Calculated properties

crystal, symmetry, theory, remark, top optical phonon [cm-1]
orthorhombic In₂AuSb, No. 38, PET-OMat-S (machine-learned potential), doubtful: it relaxed to a cell whose proportions differ from the given one's by over 8%; without LO-TO splitting, 134
Y4SeTe5, C2/m, MACE-MPA-0 (machine-learned potential), without LO-TO splitting, 190
Y5As, R-3m, SevenNet-l3i5 (machine-learned potential), without LO-TO splitting, 211
Ba2PdSe, R-3m, PBEsol, without LO-TO splitting, 120